At the HSE06 level, UAu$_2$ in Cmmm, No. 65 shows a magnetic moment of 0.00 μB per atom.
At the r2SCAN level, Mn$_2$Ga$_2$Si in P-3m1, No. 164 ((0001) biaxial strain, ε = -1%) shows a magnetic moment of 0.94 μB per atom.
According to PBEsol+SOC, FeRh$_4$AgGa$_2$ in P4/mmm, No. 123 has a magnetic moment of 0.57 μB per atom.
According to r2SCAN, Sr$_2$TiRuO$_6$ in I4/mmm, No. 139 has a magnetic moment of 0.20 μB per atom.
At the PBEsol level, Mg2LaSmCu4 in P-6m2 (+1% uniaxial strain along [0001]) shows a magnetic moment of 0.76 μB per atom.
At the LDA (VWN) level, Ni$_2$Cu in P-3m1, No. 164 ((0001) biaxial strain, ε$_∥$ = +1.5%, ε$_⊥$ = 0) shows a magnetic moment of 0.29 μB per atom.
According to HISS, Na2MnS2 in Ibam (remark: not the ground state) has a magnetic moment of 1.00 μB per atom.
At the HSE06 level, ScCu$_2$Co in P4/mmm, No. 123 (lattice fixed to that of ScIr$_2$Co) shows a magnetic moment of 0.28 μB per atom.
At the HSE06 level, CoPdNi$_4$ in C2/m, No. 12 (uniaxial [100] strain of -3%) (remark: doubtful: the cells may be in different spin or electronic states, so their differences needn't come from the stated change) shows a magnetic moment of 0.92 μB per atom.
At the v2-sregTM level, Fe$_4$Co$_4$PtNi in Amm2, No. 38 (external pressure of 15 GPa) shows a magnetic moment of 1.73 μB per atom.
At the PBEsol level, V$_3$Se$_4$ in P-1, No. 2 (uniaxial [001] strain of +1.5%) shows a magnetic moment of 0.00 μB per atom.
At the r2SCAN level, V$_2$Ni$_3$Pd$_3$ in Fmmm, No. 69 shows a magnetic moment of 0.30 μB per atom.
At the r2SCAN level, Sc$_2$FeVO$_6$ in R3, No. 146 ((0001) biaxial strain, ε = -0.8%) (remark: doubtful: the run may have ended in a false, metastable or unconverged electronic or spin state) shows a magnetic moment of 0.64 μB per atom.
According to PBEsol, Mn2FeCoNi2 in P3m1 has a magnetic moment of 1.93 μB per atom.
At the optPBE-vdW level, RuCo2AlC in P4/mmm shows a magnetic moment of 0.19 μB per atom.
At the PBEsol level, L12 Ni$_3$Fe in Pm-3m, No. 221 ((111) biaxial strain, ε = +3%) shows a magnetic moment of 1.20 μB per atom. In the lab, unstrained Ni3Fe (Cu3Au type, Pm-3m) shows a saturation moment per atom of 1.2 μB (ordered, approximate).